compound  symmetry  case  theory  result
YNbSe2Te2  No. 187  under an applied pressure of 4 GPa  r2SCAN+D3(BJ)  near-Fermi-level density of states (DOS, window half-width ≈ 0.2 eV) 0.873 states/eV per atom
ordered Ba0.5Ca0.5RuO3  No. 123  under an applied pressure of 10 GPa  DFT (PBEsol)  near-Fermi-level density of states (DOS, window half-width ≈ 0.2 eV) 0.524 states/eV per atom; spin polarization near the Fermi level 8.83 %; maximum atom-resolved spin moment 1.081 μB
Ag3Cu3Sn2  Pmm2  -  DFT (PBE)  near-Fermi-level density of states (DOS, window half-width ≈ 0.2 eV) 0.286 states/eV per atom
Ga2NAs  No. 156  -  revPBE  near-Fermi-level density of states (DOS, window half-width ≈ 0.2 eV) 0.135 states/eV per atom
SnSi4C3Ge2  No. 119  -  SCAN  near-Fermi-level density of states (DOS, window half-width ≈ 0.2 eV) 0.107 states/eV per atom
ordered Sn0.4Si0.6  No. 44  +2.25% shear deformation between [100] and [001]  DFT (r2SCAN)  near-Fermi-level density of states (DOS, window half-width ≈ 0.2 eV) 0.050 states/eV per atom
Pb4As  No. 139  -  DFT (PBE)  near-Fermi-level density of states (DOS, window half-width ≈ 0.2 eV) 0.489 states/eV per atom
Si5C3Ge2  R3m  +1% biaxial strain in the (0001) plane  DFT (PBEsol)  near-Fermi-level density of states (DOS, window half-width ≈ 0.2 eV) 0.221 states/eV per atom